{"compound": "gaseous TeF6", "system": "name: tellurium hexafluoride", "method": "binary-encounter-Bethe (BEB) theory on G0W0 levels//ωB97X-D3(BJ)", "remark": "not checked against measurements", "total electron-impact ionization cross section at 500 eV [Å²]": 6.13, "total electron-impact ionization cross section at 1000 eV [Å²]": 3.93}
{"compound": "gaseous MoF6", "system": "name: molybdenum hexafluoride", "method": "binary-encounter-Bethe (BEB) theory on G0W0 levels//ωB97X-D3(BJ)", "remark": "not checked against measurements", "total electron-impact ionization cross section at 500 eV [Å²]": 6.76, "total electron-impact ionization cross section at 1000 eV [Å²]": 4.34}